{"formula": "trigonal GeSi2O6", "sg": "P32", "xc": "r²SCAN", "net magnetic moment μ [μ_B/atom]": 0.0}
{"formula": "orthorhombic PtLaO", "sg": "Cmcm", "xc": "r²SCAN", "volume per atom [Å³ per atom]": 20}
{"formula": "cubic lithium iron dioxide (LiFeO2)", "sg": "Fd-3m", "xc": "r²SCANh", "volume per atom [Å³ per atom]": 9}
{"formula": "cubic ZnMg15S16", "sg": "I-43m", "xc": "DD-r²SCANH with spin-orbit coupling", "calculated bandgap energy [eV]": 5.5}
{"formula": "tetradymite-type Bi2TeSe2", "xc": "r²SCAN", "enthalpy of formation [eV per atom]": -0.3, "experiment": "formation enthalpy = -128 kJ/mol, or -0.265 eV/atom"}
{"formula": "monoclinic cupric nitrate (Cu(NO3)2)", "sg": "P21/c", "case": "scheme: MBD-FI, parts: layers", "xc": "HSE06+MBD-FI (on r²SCAN+U+rVV10's structures)", "exfoliation energy E_exf from HSE06 with the MBD-FI dispersion correction [meV/Å^2]": 6.5}
{"formula": "monoclinic ScAgYNaO4", "sg": "P21/m", "xc": "r²SCAN", "ρ [g/cm^3]": 4.92, "formation energy with respect to competing phases [meV per atom]": 37, "cohesive energy per atom [eV per atom]": 5.69}
{"formula": "Re3MnGa2Al2Si4", "sg": "P4mm", "xc": "r²SCAN", "volume per atom [Å³ per atom]": 13}
{"formula": "orthorhombic TcCuO4", "sg": "Pbcn", "case": "(130)-oriented surface", "xc": "r²SCAN+U+rVV10", "specific surface energy [J m⁻²]": 0.4}
{"formula": "orthorhombic PtSr2O3", "sg": "Imm2", "xc": "r²SCAN+rVV10", "bulk elastic modulus [GPa]": 115}
{"formula": "monoclinic ZnHg2Te3", "sg": "Cc", "xc": "r²SCAN+rVV10", "shear modulus [GPa]": 17, "modulus of elasticity [GPa]": 44}
{"formula": "tetragonal Mo8Si15P", "sg": "P4mm", "xc": "r²SCAN", "shear modulus [GPa]": 188, "modulus of elasticity [GPa]": 437}
{"formula": "Sc2Hf5Nb3C10", "sg": "C2/m", "case": "(401) surface", "xc": "r²SCAN", "specific surface energy [J m⁻²]": 2.1}
{"formula": "orthorhombic Li6TeS2", "sg": "Immm", "xc": "an optimally tuned hybrid (PBE-based, with a spin-orbit correction)", "calculated difference between the minimum direct gap and the fundamental gap with the optimally tuned hybrid functional [eV]": 0.00}
{"formula": "Co2RuO6", "sg": "R-3", "xc": "r²SCAN+rVV10", "sliding energy barrier [meV/Å^2]": 1.93}
{"formula": "triclinic Zr15Hf4ScLiO39", "sg": "P1", "case": "(100)-oriented surface", "xc": "r²SCAN", "specific surface energy [J m⁻²]": 1.3}
{"formula": "cubic Al16Fe7Ti6", "sg": "Fm-3m", "case": "(210)-oriented surface", "xc": "r²SCAN", "specific surface energy [J m⁻²]": 2.0}
{"formula": "ScHf2Pb2N2", "sg": "P-3m1", "xc": "r²SCAN", "ρ [g/cm^3]": 10.54, "cohesive energy per atom [eV per atom]": 5.73, "density of states at the Fermi energy [per eV per atom]": 0.24}
{"formula": "orthorhombic Zn2BeSi3As6", "sg": "Fdd2", "xc": "r²SCAN", "enthalpy of formation [eV per atom]": -0.3}
{"formula": "rhombohedral Ta4Li2O11", "sg": "R-3c", "xc": "r²SCANh", "calculated direct gap Eg^dir [eV]": 5.00, "calculated band gap with SOC [eV]": 4.70, "ρ [g/cm^3]": 7.48, "formation energy with respect to competing phases [meV per atom]": 29}
{"formula": "cubic ReNa2O4", "sg": "Fd-3m", "xc": "r²SCAN", "enthalpy of formation [eV per atom]": -1.9}
{"formula": "tetragonal palladium monoselenide (PdSe)", "sg": "P42/mbc", "case": "(100)-oriented surface", "xc": "the study of adsorption in HSE06 (starting from r²SCAN's structures)", "E_ads of CO (HSE06) [eV]": -0.99}
{"formula": "TaSe2", "sg": "P-6m2", "xc": "r²SCAN+rVV10", "remark": "the magnetic order is undecided", "net magnetic moment μ [μ_B/atom]": 0.3}
{"formula": "TlIn2F7", "sg": "Cmmm", "xc": "r²SCAN+rVV10", "bulk elastic modulus [GPa]": 85}